Computed values

formula	symmetry	functional	result
NaNi₂H₃S₂O₁₀	C2/m, no. 12	r2SCAN+U shifted to the HSE06 gap	long-wavelength refractive index 1.66; ε∞ 2.77; refractive index n (λ = 589 nm) 1.68; birefringence in the long-wavelength limit 0.038; birefringence at 589 nm 0.040; Abbe coefficient 64
hexagonal elpasolite Cs₂NaAlF₆	R3̄m, no. 166	r2SCAN shifted to the HSE06 gap	long-wavelength refractive index 1.47; ε∞ 2.17; refractive index n (λ = 589 nm) 1.48; birefringence in the long-wavelength limit 0.003; birefringence at 589 nm 0.003; Abbe coefficient 100
Ca₂CoAlO₅	P1, no. 1	r2SCAN+U shifted to the HSE06 gap	long-wavelength refractive index 2.13; ε∞ 4.54; refractive index n (λ = 589 nm) 2.64; birefringence in the long-wavelength limit 0.432; birefringence at 589 nm 0.881; direct absorption onset at α = 1 μm⁻¹ 2.08 eV
Ca₆AsN₂Br₃	C2/m, no. 12	r2SCAN shifted to the HSE06 gap	long-wavelength refractive index 2.20; ε∞ 4.83; refractive index n (λ = 589 nm) 2.33; birefringence in the long-wavelength limit 0.009; birefringence at 589 nm 0.033; Abbe coefficient 10
Al₂SiSe	I4̄2d, no. 122	r2SCAN shifted to the HSE06 gap	long-wavelength refractive index 2.95; ε∞ 8.70; refractive index n (λ = 589 nm) 3.36; birefringence in the long-wavelength limit 0.046; birefringence at 589 nm 0.102; direct absorption onset at α = 1 μm⁻¹ 2.45 eV
C₁₀H₁₀N₂O₄	P1̄, no. 2	r2SCAN+rVV10 shifted to the HSE06 gap	long-wavelength refractive index 1.73; ε∞ 3.01; refractive index n (λ = 589 nm) 1.79; birefringence in the long-wavelength limit 0.431; birefringence at 589 nm 0.501; Abbe coefficient 18
C₁₅H₁₂ClN₃O₅	P2₁, no. 4	r2SCAN+rVV10 shifted to the HSE06 gap	long-wavelength refractive index 1.90; ε∞ 3.61; refractive index n (λ = 589 nm) 2.08; birefringence in the long-wavelength limit 0.381; birefringence at 589 nm 0.392; direct absorption onset at α = 1 μm⁻¹ 2.39 eV
SrIr2P2	P3221	r2SCAN shifted to the HSE06 gap	long-wavelength refractive index 5.31; ε∞ 28.1; refractive index n (λ = 589 nm) 3.90; birefringence in the long-wavelength limit 0.449; birefringence at 589 nm 0.528; direct absorption onset at α = 1 μm⁻¹ 0.62 eV
CsCd(NO2)3	R3	r2SCAN shifted to the HSE06 gap	long-wavelength refractive index 1.72; ε∞ 2.95; refractive index n (λ = 589 nm) 1.75; birefringence in the long-wavelength limit 0.011; birefringence at 589 nm 0.010; Abbe coefficient 32
RbK3Tl4Cl8	R-3m	r2SCAN+rVV10 shifted to the HSE06 gap	long-wavelength refractive index 1.80; ε∞ 3.25; refractive index n (λ = 589 nm) 1.85; birefringence in the long-wavelength limit 0.007; birefringence at 589 nm 0.008; Abbe coefficient 26
Na3LaPu2S6	C2/m	r2SCAN shifted to the HSE06 gap	long-wavelength refractive index 2.19; ε∞ 4.80; refractive index n (λ = 589 nm) 2.31; birefringence in the long-wavelength limit 0.208; birefringence at 589 nm 0.284; direct absorption onset at α = 1 μm⁻¹ 2.66 eV
LaMnTeO₆	C2/c, no. 15	r2SCAN+U shifted to the HSE06 gap	long-wavelength refractive index 1.93; ε∞ 3.74; refractive index n (λ = 589 nm) 1.98; birefringence in the long-wavelength limit 0.135; birefringence at 589 nm 0.155; Abbe coefficient 25
C₁₀H₁₀BiN₁₁	Cmc2₁, no. 36	r2SCAN shifted to the HSE06 gap with spin–orbit coupling	long-wavelength refractive index 1.93; ε∞ 3.71; refractive index n (λ = 589 nm) 2.01; birefringence in the long-wavelength limit 0.263; birefringence at 589 nm 0.303; Abbe coefficient 16
NaCaHoH6	P-6	r2SCAN shifted to the HSE06 gap	long-wavelength refractive index 1.97; ε∞ 3.90; refractive index n (λ = 589 nm) 2.04; birefringence in the long-wavelength limit 0.010; birefringence at 589 nm 0.002; Abbe coefficient 20
perovskite neodymium manganite	-	r2SCAN+U shifted to the HSE06 gap	long-wavelength refractive index 2.31; ε∞ 5.35; refractive index n (λ = 589 nm) 2.52; birefringence in the long-wavelength limit 0.125; birefringence at 589 nm 0.240; direct absorption onset at α = 1 μm⁻¹ 2.49 eV
K₂LiGa₃F₁₂	R3̄m, no. 166	r2SCAN shifted to the HSE06 gap	long-wavelength refractive index 1.39; ε∞ 1.93; refractive index n (λ = 589 nm) 1.40; birefringence in the long-wavelength limit 0.011; birefringence at 589 nm 0.012; Abbe coefficient 100
BaCaMnF7	P21/c	r2SCAN+U shifted to the HSE06 gap	long-wavelength refractive index 1.53; ε∞ 2.33; refractive index n (λ = 589 nm) 1.54; birefringence in the long-wavelength limit 0.072; birefringence at 589 nm 0.077; Abbe coefficient 67
NaLi2BeF6	C2/c	r2SCAN shifted to the HSE06 gap	long-wavelength refractive index 1.37; ε∞ 1.87; refractive index n (λ = 589 nm) 1.39; birefringence in the long-wavelength limit 0.215; birefringence at 589 nm 0.259; Abbe coefficient 21
TbTm3(PO4)4	Cm	r2SCAN shifted to the HSE06 gap	long-wavelength refractive index 1.73; ε∞ 3.00; refractive index n (λ = 589 nm) 1.75; birefringence in the long-wavelength limit 0.075; birefringence at 589 nm 0.078; Abbe coefficient 76
LiSrInF₆	P312, no. 149	r2SCAN shifted to the HSE06 gap	long-wavelength refractive index 1.43; ε∞ 2.05; refractive index n (λ = 589 nm) 1.44; birefringence in the long-wavelength limit 0.005; birefringence at 589 nm 0.005; Abbe coefficient 92
Cu₃Mn(SeO₃)₄	P1̄, no. 2	r2SCAN+U shifted to the HSE06 gap	long-wavelength refractive index 2.15; ε∞ 4.64; refractive index n (λ = 589 nm) 2.42; birefringence in the long-wavelength limit 0.142; birefringence at 589 nm 0.210; direct absorption onset at α = 1 μm⁻¹ 2.07 eV
RbPH₂Cl₈	P1̄, no. 2	r2SCAN+rVV10 shifted to the HSE06 gap	long-wavelength refractive index 1.75; ε∞ 3.07; refractive index n (λ = 589 nm) 1.78; birefringence in the long-wavelength limit 0.060; birefringence at 589 nm 0.062; Abbe coefficient 32
YZr₅Si₅O₂₀(PO₄)	C222, no. 21	r2SCAN shifted to the HSE06 gap	long-wavelength refractive index 1.86; ε∞ 3.48; refractive index n (λ = 589 nm) 1.89; birefringence in the long-wavelength limit 0.076; birefringence at 589 nm 0.079; Abbe coefficient 52
NaMgBi	P4/nmm	r2SCAN+rVV10 shifted to the HSE06 gap	long-wavelength refractive index 3.28; ε∞ 10.8; refractive index n (λ = 589 nm) 3.98; birefringence in the long-wavelength limit 0.143; birefringence at 589 nm 0.180; direct absorption onset at α = 1 μm⁻¹ 0.89 eV